Computed values

formula, space group, system, experiment, theory, remark, electron affinity χ [eV]
In3Al2N4As, R3m, "(11-20) slab, 7.0 Å thick film", -, SCAN+rVV10, -, 4.61
SrCuMnSe3, Cmcm, "(110) slab, 3.7 Å thick film", -, r²SCAN, -, 4.62
NaTl2AlF6, Fm-3m, "(110) surface, 11.7 Å film", -, GGA-PBEsol, -, 2.76
lead(II) oxide, P2_12_12_1, "(010) slab, 8.2 Å thick film", -, r²SCAN, -, 2.18
pyrophyllite dehydroxylate (Al2Si4O11), -, "2D sheet, 2 ML", -, LDA, -, 2.90
Li2Ba2ZrS5, C2/m, "(010) surface, 4.0 Å film", -, rVV10, -, 3.01
CuPS, Pnma, "(010) slab, 5.3 Å thick film", -, r²SCAN+rVV10, -, 3.67
MgHg2Te3, Imm2, "(010) surface, 6.9 Å film", -, PBEsol+D3(BJ), -, 4.10
BeZnSe2, Pmc2_1, "(010) slab, 13.2 Å thick film", -, LDA, -, 3.65
strontium polonide, Fm-3m, "(001) slab, 10.1 Å thick film", -, GGA-PBEsol, -, 2.71
ordered Ge0.5Si0.5O2, P2_1/c, "(001) slab, 9.4 Å thick film", -, rev-vdW-DF2, -, 4.68
TaAlN2, P3m1, "(11-20) slab, 9.3 Å thick film", -, HSEsol, doubtful, 2.98
alpha-cristobalite SiO2, P41212, "(101) surface, 8.2 Å film", SiO2 (amorphous): electron affinity = 0.9 eV (298 K), GGA-PBEsol, -, 3.25
CdSe, Pmmn, "(100) surface, 6.5 Å film", "CdSe (wurtzite, P63mc): electron affinity = 4.95 eV (300 K)", LDA, -, 4.66
ordered Ga0.25Al0.75As0.5Sb0.5, P3m1, "(11-20) slab, 4.2 Å thick film", -, GGA-PBEsol, -, 3.85
Na2AgAsS4, I-4, "(100) slab, 10.5 Å thick film", -, LDA, -, 4.31
CaPtH4, -, "(001)-oriented film, around 10 Å in thickness, indices relative to the ordered structure's axes", -, r²SCAN, -, 4.36
Sr2TeBr2, P-3m1, "(11-20) slab, 7.1 Å thick film", -, GGA-PBEsol, -, 2.32
Ba2SeTe, P4/mmm, "(110) surface, 16.9 Å film", -, TASK, -, 1.26
CaMgSi2P4, I-4, "(100) slab, 6.3 Å thick film", -, optB88-vdW, -, 5.63
silicon phosphide, R3m, "2D sheet, 1L nanosheet", -, r²SCAN+D3(BJ), -, 4.49
ordered In0.5Ga0.5As0.25Sb0.75, P3m1, "(11-20) slab, 8.8 Å thick film", -, LDA, -, 4.04
Sr2TiO3F2, P4/nmm, "(100) slab, 9.4 Å thick film", -, r²SCAN, -, 2.53
MgV2O2F8, -, "neutral vanadium vacancy in a sheet, calculated in a cell of 26 atoms", -, r²SCAN+D3(BJ)-ATM, doubtful, 9.13
K3NiO2, P42/mnm, "(100) surface, 9.0 Å film", -, HSE06, -, 1.58
ordered In0.2Ga0.8P0.4As0.6, I-4m2, "(100) slab, 4.0 Å thick film", -, GGA-PBEsol, -, 3.83
HgGeSe, Pmn2_1, "(100) slab, 9.7 Å thick film", -, HISS, -, 4.20
BaMg2As2, I4/mmm, "(100) surface, 8.6 Å film", -, HSE06, -, 3.27
indium(I) selenide, P6_3/mmc, "(0001) slab, 5.6 Å thick film", -, r²SCAN-L, -, 3.42
PdSnS4, P2/m, "2D sheet, 1L nanosheet", -, rVV10, -, 5.61
K2CdSnS4, I-4, "(100) slab, 18.1 Å thick film", -, vdW-DF2, -, 4.34
ordered Ga0.2Al0.8P0.2Sb0.8, Imm2, "(100) slab, 8.5 Å thick film", -, GGA-PBEsol, -, 4.22